## In<sub>2</sub>AlGaNAs<sub>3</sub> in Aem2
HSE06 results
remark: doubtful: it includes the strain energy of another functional's geometry
mixing energy relative to In<sub>2</sub>Al<sub>2</sub>NAs<sub>3</sub> and In<sub>2</sub>Ga<sub>2</sub>NAs<sub>3</sub> in the Pmm2 structure: 0.864 meV atom⁻¹